| crystal | case | method | remark | result |
|---|---|---|---|---|
| clean Si(001)-(2×1) terraces separated by rebonded SB steps | reaction SiH2(g) → SiH2* (addition to dangling bonds; the Si atom bridges the two sites) at the two atoms of the upper terrace's last dimer (bare Si and bare Si), surface supercell of 4.73 nm² | RPBE//r2SCAN+rVV10 | not checked against measurements; a structure isn't fully relaxed; the steps were kept buckled, though a level form with spins is lower in some methods | E_rxn (product vs. separated reactants) -3.05 eV |
| Mo(110)-(2×1)-O (0.5 ML, threefold hollow sites) | reaction aniline → C6H6N* + H* (by C-H scission, with the H going to the surface's O), supercell area of 1.12 nm² | RPBE//r2SCAN+rVV10 | not checked against measurements | energy of the adsorbed products relative to the separated reactants 1.13 eV |
| amorphous SiO₂ functionalized with Si-CH₃ at 4.1 groups per nm² | etch step (*O)3Si(CH3) + HF(g) + H2O(g) → (*O)2SiF(CH3) + *OH + H2O(g) (HF breaking the Si-O back bond, with H2O as the proton's relay), Si center with bond distances of 1.61, 1.64 and 1.66 Å to O and 1.84 Å to C before reaction, 1.66 Å bond cleaved, 1.45 nm² simulation cell | r2SCAN+rVV10 | not checked against measurements; may include the release of crowding strain; one patch of a glass that a learned potential made; one site of one small amorphous model | reaction energy from separated reactants to separated products -1.64 eV; reaction energy ΔEr (free reactants to adsorbed products, desorption excluded) -2.34 eV |
| reaction Sc(N(CH3)2)3* + H* → Sc(N(CH3)2)2* + HN(CH3)2* on Al/Sc-terminated Al3Sc(111) | - | optB88-vdW//rev-vdW-DF2 | this method puts whole depositions too far uphill | ΔrE for separately adsorbed species 0.39 eV |
| CF₃CCHC(CF₃)O* → CF₃CCHC(CF₂)O* + F* on the Al-terminated θ-CuAl₂(001) surface | - | rev-vdW-DF2 | not checked against measurements; the surface itself rearranges | ΔrE for separately adsorbed species -1.98 eV |
| a-Si₃N₄ with an areal density of 4.3 per nm² for NH₂ and 4.3 per nm² for NH | reaction [C5HF6O2]* + MoCl5 → Cl* + [C5HF6O2]MoCl4 at a full inhibitor layer of hexafluoroacetylacetone (enol) (bound by Hhfac + NH2* → C5HO2F6* + NH3; 1.7 per nm²), less one molecule per cell,, supercell area of 1.16 nm² | optB88-vdW//r2SCAN+rVV10 | not checked against measurements; its edge-sharing tetrahedra may be unusually reactive; one patch of a glass that a learned potential made; other bonds change too; the slab has a lower form | energy of the adsorbed products relative to the separated reactants -1.35 eV; reaction energy from the separated reactants to the separated products -0.12 eV |
| surface reaction WCl₅(ads) + AlH₂(ads) → WCl₄(ads) + AlH₂Cl(ads) on W(110) | - | optB88-vdW//rev-vdW-DF2 | this method puts whole depositions too far uphill | ΔrE for separately adsorbed species -0.90 eV |
| surface dissociation step H₂(ad) → 2 H(ad) on iridium(111) with a pre-existing boron coverage of 23.3 atoms per nm² | A = 1.03 nm² | optB88-vdW//rev-vdW-DF2 | not checked against measurements; the search may have missed a lower arrangement of the layer | ΔrE for separately adsorbed species -1.53 eV |
| hydroxylated wurtzite ZnO(0001) (5.6 bridging OH/nm²) | reaction OH* + BuSH → SBu* + H2O (BuSH = butanethiol), supercell area of 1.08 nm² | ωB97M-V//r2SCAN+rVV10 | not checked against measurements; the polar slab has an unscreened field | energy of the adsorbed products relative to the separated reactants -1.93 eV; reaction energy from the separated reactants to the separated products -0.75 eV; E(separated products) − E(separated reactants), with the surface annealed -0.95 eV; energy cost of desorbing the volatile by-product 1.18 eV |
| otherwise H-covered Si(001)-2×1 | reaction Si2H6(g) → SiH3* + SiH3* (dissociative adsorption; SiH3 goes to the Si atom and SiH3 to the Sn atom) at the two atoms of one dimer (bare Si and bare Sn), 2.36 nm² cell | HSE06-D3(BJ)//r2SCAN+rVV10 with a ωB97M-V cluster correction | not checked against measurements; one fragment hasn't reached its own site; other bonds change too | E_rxn (product vs. separated reactants) -0.67 eV |
| the reaction MoOBr2* → MoOBr* + Br* on Si-terminated tetragonal MoSi2(112) | - | r2SCAN+rVV10//rev-vdW-DF2 | this method puts whole depositions too far uphill | ΔrE for separately adsorbed species -0.59 eV |
| reaction AlH(N(CH3)3)* → Al(N(CH3)3)* + H* on Al-terminated Al3Ti(110) | - | rev-vdW-DF2 | this method puts whole depositions too far uphill | ΔrE for separately adsorbed species 0.15 eV |
| the reaction CH* → C* + H* on Rh(111) precovered with 4.0 C per nm² | 1.01 nm² cell | rev-vdW-DF2 | not checked against measurements | ΔrE for separately adsorbed species 0.73 eV |
| clean ruthenium (0001) surface | reaction Ru(chd)(CO)3 → Ru(chd)(CO)2* + CO* (Ru(chd)(CO)3 = tricarbonyl(1,3-cyclohexadiene)ruthenium) at a full inhibitor layer of pyridine (bound by pyridine → pyridine*; 2.5 per nm²), supercell area of 1.57 nm² | optB88-vdW//r2SCAN+rVV10 | not checked against measurements; the inhibitors move aside, over an unknown barrier | energy of the adsorbed products relative to the separated reactants -1.92 eV |
| amorphous SiC:H dielectric whose H atomic fraction is 42% (represented by Si₄₀C₄₄H₆₀) | reaction Si-C + H2 → Si-H + H-C of one molecule with one Si-C bond, at one 1.97 Å bond picked for a low transition state, with the attacked Si bonded to 3 C and 1 Si, and the leaving C to 2 H and 2 Si at angles of 103°, 110° and 130° to the bond | r2SCAN+rVV10 | this method missed its lab check on reaction energies; the glass is a bond-switching model | reaction energy ΔE referenced to the isolated molecule and the bare glass, negative if favorable -0.32 eV |
| clean Ge(100)-p(2×2) with buckled dimers | reaction PCl3 → PCl2* + Cl*, supercell area of 1.28 nm² | optB88-vdW//r2SCAN+rVV10 | not checked against measurements | energy of the adsorbed products relative to the separated reactants -2.06 eV |